With r²SCAN, we obtain for Ni2GaSi3 (C2221) an interband ε2 (3 eV) of 22 and an interband ε2 (5 eV) of 14.
Calculations on Sc5Cu2Bi (I4/mcm) with r²SCAN yield an interband ε2 (0.5 eV) of 58, an interband ε2 (0.75 eV) of 50, an interband ε2 (1 eV) of 36, an interband ε2 (1.25 eV) of 24, an interband ε2 (1.5 eV) of 18 and an interband ε2 (2 eV) of 11.
With r²SCAN, we obtain for PdPt12Cu3 (P4/mmm) an interband ε2 (3 eV) of 10 and an interband ε2 (5 eV) of 4.4.
With r²SCAN, we obtain for SrCu2In5 (Immm) an interband ε2 (3 eV) of 12 and an interband ε2 (5 eV) of 4.0.
With r²SCAN, we obtain for TaCo3 (I4/mmm) an interband ε2 (3 eV) of 29 and an interband ε2 (5 eV) of 10.
Calculations on Sm5Ga3 (P4/ncc) with r²SCAN yield an interband ε2 (3 eV) of 9.8 and an interband ε2 (5 eV) of 8.1.
With r²SCAN, we obtain for VMo3P2 (Immm) an interband ε2 (0.5 eV) of 68, an interband ε2 (0.75 eV) of 39, an interband ε2 (1 eV) of 37, an interband ε2 (1.25 eV) of 36, an interband ε2 (1.5 eV) of 36 and an interband ε2 (2 eV) of 29.
With r²SCAN, we obtain for Ba2Au6AlBi (R-3m) an interband ε2 (3 eV) of 8.9 and an interband ε2 (5 eV) of 4.9.
With r²SCAN, we obtain for Sr2AgZn (Amm2) an interband ε2 (0.5 eV) of 73, an interband ε2 (0.75 eV) of 51, an interband ε2 (1 eV) of 27, an interband ε2 (1.25 eV) of 20, an interband ε2 (1.5 eV) of 13 and an interband ε2 (2 eV) of 8.4.
With r²SCAN, we obtain for Ca2Ir4InSn3 (P-4m2) an interband ε2 (3 eV) of 8.4 and an interband ε2 (5 eV) of 6.0.
Calculations on CaYRh2 (P4/mmm) with r²SCAN yield an interband ε2 (3 eV) of 7.3 and an interband ε2 (5 eV) of 10.
Calculations on Ta4InC2S (P-6m2) with r²SCAN yield an interband ε2 (0.5 eV) of 50, an interband ε2 (0.75 eV) of 62, an interband ε2 (1 eV) of 54, an interband ε2 (1.25 eV) of 31, an interband ε2 (1.5 eV) of 25 and an interband ε2 (2 eV) of 15.
With r²SCAN, we obtain for B2 NiSi (Pm-3m) an interband ε2 (3 eV) of 10 and an interband ε2 (5 eV) of 6.8.
Calculations on Rh4IrZn (Pmmm) with r²SCAN yield an interband ε2 (0.5 eV) of 191, an interband ε2 (0.75 eV) of 119, an interband ε2 (1 eV) of 101, an interband ε2 (1.25 eV) of 75, an interband ε2 (1.5 eV) of 56 and an interband ε2 (2 eV) of 30.
Calculations on HfGa12 (Im-3) with r²SCAN yield an interband ε2 (0.5 eV) of 148, an interband ε2 (0.75 eV) of 115, an interband ε2 (1 eV) of 117, an interband ε2 (1.25 eV) of 98, an interband ε2 (1.5 eV) of 72 and an interband ε2 (2 eV) of 36.
With r²SCAN, we obtain for ErAsSe (Pnma) an interband ε2 (0.5 eV) of 20, an interband ε2 (0.75 eV) of 25, an interband ε2 (1 eV) of 17, an interband ε2 (1.25 eV) of 21, an interband ε2 (1.5 eV) of 18 and an interband ε2 (2 eV) of 14.